First-principles data

crystal  space group  system  functional  remark  result
HfAlB4  P6/mmm  1 + 1 superlattice  PBEsol  -  electronic density of states near the Fermi level (within about 0.4 eV) 0.188 states/eV per atom; directionally averaged bare plasma frequency 5.532 eV; free-carrier plasma energy in the ab plane 5.502 eV; unscreened plasma frequency along c 5.593 eV; direction-averaged ρλ 12.31 10⁻¹⁶ Ω m²; basal-plane ρλ 11.89 10⁻¹⁶ Ω m²
K2LuInO4  P2/m, No. 10  -  r2SCAN+D3(BJ)  -  formation enthalpy -2.46 eV atom⁻¹
AgSbSe  Pnma, No. 62  -  PBEsol  -  G_Hill 10.97 GPa; Hill-averaged Young's modulus 30.48 GPa; ν (Hill average) 0.390; longitudinal sound velocity vl (polycrystalline) 3.180 km/s; S-wave velocity of the polycrystalline material 1.352 km/s; Debye temperature from elastic constants 149.0 K
HgPbS  P3m1, No. 156  -  r2SCAN  -  calculated VBM–CBM gap 0.61 eV
Ta2WSiC4  P3m1, No. 156  (0001) in-plane biaxial strain of -0.8%  r2SCAN  -  frequency of the lowest Γ-point optical mode (negative values denote imaginary frequencies) 58.66 cm⁻¹
Cu6AsN  Fm-3m, No. 225  -  r2SCAN  doubtful: the cell and its end members may not have kept one structure  mixing energy relative to Cu3N and Cu3As in the Pm-3m structure 12.37 meV/atom
MgHf2C  R3m, No. 160  -  WC  -  electronic density of states near the Fermi level (within about 0.2 eV) 0.621 states/eV per atom; Fermi velocity averaged over the Fermi surface 3.229 10⁵ m/s
Pd2Ag2Al  I4/mmm, No. 139  +1.5% [100]/[001] shear strain  PBEsol  -  frequency of the lowest Γ-point optical mode (negative values denote imaginary frequencies) 85.43 cm⁻¹